DFT results

diffusion of B along the coincidence interface between Rh(111) and N-terminated TiN(111), surface cell ratio 16:13, misorientation 13.9°, ε1 = -0.4% and ε2 = -0.4% in TiN
functional: RPBE
remark: the same calculation in r2SCAN missed its lab check; an idealized interface
migration activation energy E_m of the B interstitial along [1̄01]: 1.12 eV
migration activation energy E_m of the B interstitial along [12̄1]: 1.12 eV